Computed values

ordered VSnS3.5Se0.5 in P3m1 by PBE+D3(BJ) -> lattice constant a 3.496 Å, lattice constant c 22.58 Å, density 4.464 g/cm³, mean distance to the nearest neighbour 2.479 Å
ordered GeS0.5Se0.25Te0.25 in Pm, +2% biaxial strain in the (001) plane, other dimensions held by LDA -> mean electron effective mass 0.24 electron masses
CsKMnF6 in Cmcm by PBE+U -> formation energy -2.90 eV per atom
MoWS4, sheet, +3% biaxial strain in its plane by PET-MAD-S 1.6+D3(BJ) (machine-learned potential) -> energy relative to the unstrained cell 29.37 meV/atom, mean in-plane stress, positive in tension 4.972 N/m
beta-Ga2O3 by GGA-PBEsol -> formation energy -1.93 eV per atom [experiment: formation enthalpy -1091 kJ/mol, or -2.261 eV/atom]
PdNiSi2 in Pmm2, -1.5% uniaxial strain along [001] by PET-OMat-S (machine-learned potential) (remark: doubtful) -> energy relative to the unstrained cell 1.886 meV/atom, uniaxial stress, positive in tension -3.360 GPa
ZrPtSSe3 in P3m1 by PBE+D3(BJ) -> formation energy -0.93 eV per atom
GeSiO4 in Cmmm, -1% biaxial strain in the (100) plane by HSE06@PBE -> calculated smallest direct gap 5.342 eV
Sc2AlBiO6 in R3, +2% biaxial strain in the (0001) plane by GGA-PBEsol -> strain normal to the (0001) plane -1.770 %
ordered Zr0.75Ti0.25N in R-3m, -1% biaxial strain in the (0001) plane by GGA-PBEsol -> strain normal to the (0001) plane 0.844 %
Zn3Ga in Immm, +2% biaxial strain in the (001) plane by GGA-PBE -> lattice constant a 2.662 Å, lattice constant b 5.084 Å, lattice constant c 9.897 Å, density 6.592 g/cm³, mean distance to the nearest neighbour 2.662 Å, shortest distance from Ga to its first shell of neighbours 2.662 Å
CuTe2I in P21/c, +4.5% shear strain between [001] and [010] by r²SCAN+D3(BJ) (remark: doubtful) -> mean electron effective mass 0.76 electron masses